Computed values

compound  space group  method  remark  result
La2Pd3AlSi4  P-4m2, #115  r²SCAN  -  mean Bader effective charge QB of La 1.55 e; mean Bader effective charge QB of Pd -1.12 e; mean Bader effective charge QB of Al 1.62 e; mean Bader effective charge QB of Si -0.34 e
ordered Cd0.5Zn0.5Se2C2N2  I-4, #82  r²SCAN  -  EFG Vzz (Cd) 1.63 ×10²¹ V/m²; EFG asymmetry parameter η at the Cd site 0.00; EFG Vzz (Zn) 0.19 ×10²¹ V/m²; EFG asymmetry parameter η at the Zn site 0.00; Zn NQCC (absolute value) 0.560 MHz; highest nuclear quadrupole resonance frequency of zinc 0.168 MHz
SrPtGa  P6_3/mmc, #194  r²SCAN  -  width of the hyperbolic frequency range 0.74 eV; avg. Im ε_inter for λ from 800 to 2500 nm 14
YPuO4  P4/mmm  r²SCAN+U  -  volume 12.5 A^3/atom
TaPd2Pt4  C2/m, #12  r²SCAN  -  intraband plasma frequency 3.52 eV; r.m.s. Fermi speed 3.15 ×10⁵ m/s; interconnect figure of merit ρλ 14.1 ×10⁻¹⁶ Ω m²; ωp,min 2.76 eV; maximum Drude plasma frequency 3.90 eV; resistivity–mean free path product along the best axis 11.4 ×10⁻¹⁶ Ω m²
Eu2Tl3In  P3m1  r²SCAN  -  DOS(EF) 0.21 per eV per atom
Li2GdDyF8  I-4  HSE06  4f levels left out  calculated direct band gap 10.12 eV
CH7CuN9  C2/c, #15  r²SCAN+rVV10  -  number of electrons in occupied 1s states per H atom 0.5; occupied H 1s band center relative to the valence band maximum -7.77 eV
FrTmHgSe3  Cmcm  r²SCAN+rVV10 shifted to the HSE06 gap  -  zero-frequency electronic refractive index 2.44; high-frequency dielectric constant 5.97; refractive index at a wavelength of 589 nm 2.66; long-wavelength Δn 0.216; Δn(589 nm) 0.313; direct-transition absorption onset at α = 1 × 10⁴ cm⁻¹ 2.36 eV
BaSr2RhO6  P2_1/c, #14  r²SCAN  -  hull distance 92 meV per atom; energy of cohesion 4.90 eV per atom; ρ_calc 5.47 g/cm3
ordered Na0.5Li0.5PbBr3  R3, #146  r²SCAN + spin-orbit coupling  -  spin splitting ΔEVB 36 meV; spin-splitting parameter α of the valence band 0.34 eV Å; spin splitting ΔCB 250 meV; SOC-induced spin-splitting parameter α (conduction band) 1.1 eV Å
RbZnIn2Br5  I4/mcm, #140  r²SCAN+rVV10  -  hull distance 0.0 meV per atom; energy of cohesion 2.82 eV per atom; ρ_calc 4.65 g/cm3